P_In near the interface of pseudomorphic In0.5Ga0.5As on InP(001), in the InP, 1.0 Å away from interface 1, site bonded to 2 arsenic and 2 phosphorus atoms; hybrid DFT (HSE06) (remark: one site in one model; one charge is only metastable; this method missed its lab check; includes rebonding); vertical charge transition level above the In0.5Ga0.5As VBM (charge -1 → 0) 0.77 eV; reorganization energy in the final charge state, q = -1 → 0 0.43 eV; ΔQ (0/-1) 10.4 amu^½ Å